DFT results

| Compound | System | Theory | Mean distance to the closest neighbouring atom [Å] | Height difference Δz between the highest and lowest atoms [Å] | Smallest first-neighbour distance of tungsten [Å] | Longest W–neighbour distance in the first coordination sphere [Å] |
|---|---|---|---|---|---|---|
| MoWS$_2$Se$_2$ | 2D sheet, biaxial strain ε$_∥$ = +0.75% | DFT-PBEsol | 2.439 | 3.349 | 2.405 | 2.524 |